Calculated properties

| formula | symmetry | case | method | remark | result |
|---|---|---|---|---|---|
| ScCu2AlO4 | C2/m, No. 12 | - | SevenNet-l3i5+D3(BJ) (machine-learned potential) | - | G_VRH 53.69 GPa; E_VRH 144.4 GPa; Poisson's ratio (Hill) 0.345; speed of sound (longitudinal, polycrystalline) 6.872 km s⁻¹; transverse wave speed c_T in a polycrystalline solid 3.340 km s⁻¹; θ_D from elastic constants 497.2 K |
| Zn5SSe3Te | Imm2, No. 44 | +3% biaxial strain parallel to (001), zero out-of-plane strain | DFT-LDA | - | electron effective mass 0.08 m₀ |
| TiTaAl2 | P3m1, No. 156 | +2.4% equibiaxial strain in (0001) | EAM (force field) | doubtful: it relaxed to a cell whose proportions differ from the given one's by over 8% | mean atomic volume 18.2 A^3/atom |
| rock salt ZrN | Fm-3m, No. 225 | - | rVV10 | - | mean density of states in a window of roughly ±0.2 eV centred on E_F 0.350 states/eV per atom; Fermi velocity averaged over the Fermi surface 9.796 10⁵ m/s |